Calculated properties

Pa2PuS6 in #12 by r2SCAN+rVV10 -> Pa magnetic moment 0.48 μ_B, Pu magnetic moment 4.69 μ_B
titanium diarsenide (TiAs2) in #62 by DFT-r2SCAN -> ωp 1.80 eV, root mean square (RMS) electron velocity on the Fermi surface 3.21 ×10⁵ m/s, ρλ 53.2 ×10⁻¹⁶ Ω m², minimum plasma energy ħω_p 1.31 eV, largest principal plasma frequency 2.04 eV, ρλ product along the best axis 41.4 ×10⁻¹⁶ Ω m²